Calculated properties

Formula & System & Method & Remark & Result \\
\hline
Si–Si bond cleavage in the silicon cluster model SiF3-SiH3 by HF2⁻ in the presence of NH4⁺ in aqueous solution & 3 extra explicit H2O, [preassociated etchant] = 1 M, associative mechanism & DLPNO-CCSD(T)/CBS//B3LYP-D4 plus ωB97M-V/SMD solvation & this method missed its lab check & Gibbs energy of activation for TS1 measured from the separated reactants (Si-F formation and H transfer, 25 °C) 27.1 kJ mol⁻¹; relative free energy ΔG of the adduct IM1 at 25 °C (separated reactants taken as zero) -4.1 kJ mol⁻¹; ΔG(TS2, Si–F formation + H transfer) vs. separated reactants at 25 °C 24.0 kJ mol⁻¹; Gibbs free energy of the second intermediate (adduct) relative to the separated reactants at 25 °C 11.5 kJ mol⁻¹; Gibbs energy of the third transition state relative to the separated reactants (Si-Si breaks and H transfer, 25 °C) 62.5 kJ/mol; free energy of the product complex with respect to the isolated reactants at 25 °C -151.4 kJ mol⁻¹ \\
HF2⁻-induced cleavage of the Si-C bond of SiF3-CH2OH in water (cluster model of an as-deposited or plasma-treated low-k film) & 1 M etchant, 3 more waters treated explicitly, associative channel & ωB97M-V/SMD//B3LYP-D4 & this method missed its lab check; no saddle was found, so a constrained structure stands in for it; in ωB97M-V/SMD it lies below a neighboring minimum, so is no barrier from that side & ΔG‡(TS1) vs. separated reactants (Si–F formation, 25 °C) 22.3 kJ mol⁻¹ \\
Si–Ge bond cleavage in SiH(GeH3)2-GeH3 (a cluster model of SiGe) by aqueous F⁻ in the presence of NH4⁺ & 3 extra explicit H2O, [preassociated etchant] = 1 M, associative mechanism & ωB97M-V/SMD//B3LYP-D4 & this method missed its lab check; no saddle was found, so a constrained structure stands in for it; in ωB97M-V/SMD it lies below a neighboring minimum, so is no barrier from that side & ΔG‡(TS1) vs. separated reactants (Si–F formation, 25 °C) 54.7 kJ mol⁻¹ \\
scission of the In-O linkage in In(OH)2(H2O)-OGa(OH)2(H2O), a cluster model for an oxide containing In, Ga, Zn or Sn such as IGZO or ITO, by HCl in water & 3 extra explicit H2O, [preassociated etchant] = 1 M, via initial coordination of the entering group to the metal & ωB97M-V/SMD//B3LYP-D4 & this method missed its lab check; includes the metal's uptake of water; the metal may hold too few waters; forms with a further bridge, which can be much lower, were left out & ΔG‡(TS1) vs. separated reactants (In–Cl formation, 25 °C) -73.5 kJ mol⁻¹; free energy of the product complex with respect to the isolated reactants at 25 °C -94.7 kJ mol⁻¹ \\
Si–Si cleavage through H3PO4-assisted water attack on Si(SiH3)3-SiH3 (a molecular model of silicon) in aqueous solution & 1 M etchant, 3 more waters treated explicitly, associative channel & ωB97M-V/SMD//B3LYP-D4 & this method missed its lab check; in ωB97M-V/SMD it lies below a neighboring minimum, so is no barrier from that side & ΔG(separated reactants → TS1) for Si-O formation with 2 H transfers at 25 °C 150.7 kJ mol⁻¹; free energy of the third transition state (2 hydrogen transfers) relative to the isolated reactants at 25 °C 158.4 kJ mol⁻¹ \\
Si–Br bond scission via acid hydrolysis with H3O⁺(aq) in the post-halogen-etch silicon model cluster Si(SiH3)3–Br & 1 M etchant, 4 more waters treated explicitly, associative channel & PBE0-D3(BJ)/SMD//B3LYP-D4 & this method missed its lab check; no saddle was found, so a constrained structure stands in for it; probably too high, as the hydronium must stay beside the bond & ΔG‡(TS1) vs. separated reactants (Si–O formation, 25 °C) 51.2 kJ mol⁻¹ \\
water-induced rupture of the Ge–Ge bond in the model germanium cluster GeH(OH)2-GeH3 with the aid of NH3 in aqueous medium & 1 M etchant, 3 more waters treated explicitly, associative channel & LC-ωPBE-D3(BJ)/SMD//B3LYP-D4 & this method missed its lab check; in ωB97M-V/SMD it lies below a neighboring minimum, so is no barrier from that side & Gibbs energy of activation for TS1 measured from the separated reactants (Ge-O formation and H transfer, 25 °C) 55.4 kJ mol⁻¹ \\
aqueous Si(OSiH3)(OH)2-OSiH3 + H3PO4 reaction (Si–O cleavage, SiO2 cluster model) & 1 M etchant, 3 more waters treated explicitly, associative channel & PBE0-D3(BJ)/SMD//B3LYP-D4 & this method missed its lab check & Gibbs energy of activation for TS1 measured from the separated reactants (Si-O formation and H transfer, 25 °C) 53.6 kJ mol⁻¹ \\
aqueous Si-P hydrolysis of the model cluster SiF3-PH2 (representing phosphorus-doped Si) & in neat water with 3 additional explicit waters, associative route & DLPNO-CCSD(T)/CBS//B3LYP-D4 plus ωB97M-V/SMD solvation & this method missed its lab check; no saddle was found, so a constrained structure stands in for it & ΔG‡(TS1) vs. separated reactants (Si–O formation, 25 °C) 27.5 kJ mol⁻¹; free energy of the fourth transition state (forming the Si–O bond) with respect to the isolated reactants at 25 °C 17.6 kJ mol⁻¹ \\
Ga–N bond cleavage in Ga(OH)F(H2O)-NHGa(OH)2(H2O) (a cluster model of GaN) by HF together with H3O⁺ in aqueous solution & 3 extra explicit H2O, [preassociated etchant] = 1 M, via initial coordination of the entering group to the metal & ωB97M-V/SMD//B3LYP-D4 & this method missed its lab check; in ωB97M-V/SMD it lies below a neighboring minimum, so is no barrier from that side; includes the metal's uptake of water; the metal may hold too few waters; forms with a further bridge, which can be much lower, were left out & ΔG‡(TS1) vs. separated reactants (Ga–F formation, 25 °C) -42.9 kJ mol⁻¹ \\
Sn–O bond cleavage in Sn(OH)3-OSn(OH)3 (a cluster model of SnO2) by F⁻ in aqueous solution & 6 additional explicit H₂O, etchant at 1 mol L⁻¹, path starting with binding of the new group at the metal center & r2SCAN-D4/SMD//B3LYP-D4 & this method missed its lab check; includes the metal's uptake of water; the metal may hold too few waters; forms with a further bridge, which can be much lower, were left out & ΔG‡(TS1) vs. separated reactants (Sn–F formation, 25 °C) -96.6 kJ mol⁻¹; Gibbs free energy of the intermediate (bond intact, new non-water ligand on the metal) relative to the separated reactants at 25 °C -156.3 kJ mol⁻¹; free energy of the product complex with respect to the isolated reactants at 25 °C -143.1 kJ mol⁻¹ \\
reaction in which Br2 in water oxidizes the aluminum–phosphorus bond of the AlP model cluster Al(OH)2(H2O)-PH2 & 3 additional explicit water molecules, 1 M etchant, stepwise oxidation & LC-ωPBE-D3(BJ)/SMD//B3LYP-D4 & this method missed its lab check; no saddle was found, so a constrained structure stands in for it; in ωB97M-V/SMD it lies below a neighboring minimum, so is no barrier from that side; includes the metal's uptake of water; the metal may hold too few waters & G(TS1) − G(separated reactants) for P–Br formation and Br–Br scission at 25 °C 0.6 kJ mol⁻¹; G(TS2) − G(separated reactants) for the Al–P bond-breaking step at 25 °C -208.7 kJ mol⁻¹ \\